Simulation summary

Within DFT (PBEsol), YThB4C2 [Pmm2, #25] is found to have a V/N of 11.6 Å³ per atom.

K4Li5Au [I4/mmm] (no spin) was studied in DFT (r2SCAN), where its V/N equals 39.4 Å³ per atom.

V3RhH [P42/mmc, #131] was studied in r2SCAN+rVV10, where its V/N equals 11.1 Å³ per atom.

ThSbTe [I4/mmm, #139] was studied in DFT (r2SCAN), where its V/N equals 30.2 Å³ per atom.